N on O's site in amorphous In-Ga-Zn oxide (In:Ga:Zn = 2:1:3), at an O site originally bonded to Zn at 1.98 Å, Zn at 2.08 Å, In at 2.17 Å, In at 2.22 Å
functional: HSE06
remark: a learned potential made the glass; not checked against measurements, and a related check on crystals missed; one site in one model
energy change on filling the oxygen vacancy from ½N₂ (charge 0 before and -1 after, Fermi level at the conduction band edge, negative if favourable): 0.30 eV
energy change on filling the oxygen vacancy from ½N₂ (charge +2 before and -1 after, Fermi level at the conduction band edge, negative if favourable): 0.62 eV

the gas-phase reaction BH2(SiH3) → BH2 + SiH3
functional: a collision-limit estimate on PBE0-D3(BJ)
remark: not checked against measurements
upper bound on log10(k∞/s⁻¹) at 200 °C: -21.2
upper bound on log10(k∞/s⁻¹) at 300 °C: -14.5
upper bound on log10(k∞/s⁻¹) at 400 °C: -9.8

initially bare Cu(100), after adsorbing 1.0 O per nm², reaction 1/2 O2(g) → O(surface), 1.01 nm² cell
functional: r2SCAN+rVV10
remark: this method missed its lab check
coverage-averaged reaction energy, 0 → this coverage: -2.31 eV

amorphous Al2O3 with 7.2 OH per nm², surface O atom (bonded to 2 Al; 2.2 Å below the adsorbate-free surface's top heavy atom) beside reacted CF2 (turned into CH2F2O (with H2O from the slab, with no bond to the surface)), coverage 0.90 per nm²
functional: r2SCAN on r2SCAN+rVV10 geometries
remark: one small patch, and a learned potential made the glass; the surface is metastable, as it has a lower form; other products may be lower
ground-state q_Bader(O): -1.62 e
Bader charge on core-ionised O, counting the hole's positive charge: -0.90 e